First-principles data

Q: What does HSE06 ΔSCF on r2SCAN+rVV10 geometries give for a Hf atom (bonded to 4 N, and to O of the surface) of intact adsorbed Hf(NEt2)4 on surface-hydroxylated m-HfO2(-111) (2.3 OH_t and 2.3 OH_br per nm²) (at a coverage of 0.57/nm²) (remark: not checked against measurements; at best metastable, as a reacted form is lower; less sure for a transition metal in a compound)?
A: The core-level Hf 4f7/2 binding-energy shift (relative to Hf bonded to 4 N in gaseous Hf(NEt2)4) is -0.18 eV.

Task: estimate the HSE06 ΔSCF on r2SCAN+rVV10 geometries result for a Hf atom (bonded to 4 N, and to 2 F of the surface) of intact adsorbed Hf(NMe2)4 on F-covered AlN(0001) (3 F per 4 topmost Al) (at a coverage of 1.00/nm²) (remark: not checked against measurements; the slab has an unscreened polarization field; partly dissociated, with a bond stretched by over 18%; a bond of the surface opens; less sure for a transition metal in a compound).
Answer: Hf 4f7/2 CLS (reference: Hf bonded to 4 N in gas-phase TDMAHf) 2.07 eV